DFT-r2SCAN gives Bi on Ge's site next to C on Ge's site in diamond-cubic Ge (space group Fd-3m) (in its lowest form at each charge) a relaxation volume (charge state +1, electron reservoir at the VBM) of -7.8 Å3, a relaxation volume of the defect with charge +1, electron chemical potential at the CBM of -0.4 Å3, a gradient of formation energy against tensile biaxial strain, (001) plane, charge +1, p-type limit (EF at VBM) of 46 meV/%, a strain sensitivity of the defect formation energy under [110] uniaxial tensile stress, signed minimum over orientations (q = +1, Fermi level at VBM) of 15 meV/% and a max ∂E_form/∂ε for [110] uniaxial stress, tension positive, maximum taken over orientations, charge state q = +1, εF = VBM of 30 meV/%.
DFT-r2SCAN gives Ga on Sn's site next to Ga on Sn's site in rutile SnO2 (space group P42/mnm) (in its lowest form at each charge) (remark: not checked against measurements) a relaxation volume (charge state -1, electron reservoir at the VBM) of -8.2 Å3 and a relaxation volume of the defect with charge -1, electron chemical potential at the CBM of -16.8 Å3.
DFT-r2SCAN gives Al on Si's site next to B on Si's site in β-Si3N4 (space group P63/m) (in its lowest form at each charge) (remark: not checked against measurements) a defect relaxation volume for q = 0 of -0.2 Å3, a slope of the defect formation energy versus biaxial strain in the (001) plane (tensile positive) for charge state 0 of -213 meV/%, a rate of change of the formation energy with uniaxial-stress tensile strain along [100], q = 0, lowest value over orientations of -138 meV/% and a rate of change of the formation energy with uniaxial-stress tensile strain along [100], q = 0, highest value over orientations of 17 meV/%.
DFT-r2SCAN predicts that Ca on Al's site next to interstitial Cu in alpha-Al2O3 (space group R-3c) (in its lowest form at each charge) (remark: not checked against measurements) has a defect relaxation volume for q = 0 of 22.4 Å3, a slope of the defect formation energy versus biaxial strain in the (001) plane (tensile positive) for charge state 0 of -614 meV/% and a formation energy change per unit tensile strain under [100] uniaxial stress, defect charge 0 of -217 meV/%.
DD-r2SCAN gives a nearest-neighbor Ta_Hf–C_O pair in hafnium dioxide (space group Pca2_1) (most favourable atomic arrangement for each defect charge) (remark: not checked against measurements) a relaxation volume (charge state +3, electron reservoir at the VBM) of 3.8 Å3, a relaxation volume of the defect with charge +3, electron chemical potential at the CBM of 9.3 Å3, a gradient of formation energy against tensile biaxial strain, (001) plane, charge +3, p-type limit (EF at VBM) of -85 meV/% and a first derivative of the defect formation energy with respect to tensile strain, [100] uniaxial stress, q = +3, Fermi level pinned at the top of the valence band of -44 meV/%.
DD-r2SCAN gives a nearest-neighbor P_Si–F_O pair in zircon-type hafnium orthosilicate (most favourable atomic arrangement for each defect charge) (remark: the pair may not be bound; not checked against measurements) a relaxation volume (charge state +2, electron reservoir at the VBM) of 1.1 Å3, a relaxation volume of the defect with charge +2, electron chemical potential at the CBM of 8.9 Å3, a gradient of formation energy against tensile biaxial strain, (001) plane, charge +2, p-type limit (EF at VBM) of -38 meV/%, a strain sensitivity of the defect formation energy under [100] uniaxial tensile stress, signed minimum over orientations (q = +2, Fermi level at VBM) of -47 meV/% and a max ∂E_form/∂ε for [100] uniaxial stress, tension positive, maximum taken over orientations, charge state q = +2, εF = VBM of 11 meV/%.
DD-r2SCAN predicts that In on Si's site next to interstitial Ni in diamond cubic Si (space group Fd-3m) (in its lowest form at each charge) has a relaxation volume (charge state -1, electron reservoir at the VBM) of 14.5 Å3, a relaxation volume of the defect with charge -1, electron chemical potential at the CBM of 17.3 Å3, a gradient of formation energy against tensile biaxial strain, (001) plane, charge -1, p-type limit (EF at VBM) of -114 meV/%, a strain sensitivity of the defect formation energy under [110] uniaxial tensile stress, signed minimum over orientations (q = -1, Fermi level at VBM) of -59 meV/% and a max ∂E_form/∂ε for [110] uniaxial stress, tension positive, maximum taken over orientations, charge state q = -1, εF = VBM of -47 meV/%.
HSEsol predicts that a nearest-neighbor Cu_i–Sn_Si pair in quartz (silicon dioxide) (space group P3_221) (most favourable atomic arrangement for each defect charge) (remark: not checked against measurements) has a relaxation volume (charge state +2, electron reservoir at the VBM) of 9.5 Å3 and a relaxation volume of the defect with charge +2, electron chemical potential at the CBM of 42.9 Å3.